Crystal & Symmetry & Case & Theory & E(α = 1 μm⁻¹) [eV] \\
\hline
rhombohedral K₂BiTaO₆ & R3̄m & gap: HSE06, wavelength: 589, thickness: 500 & r2SCAN with independent particles and HSE06's gap, where absorption reaches 1 per μm & 1.72 \\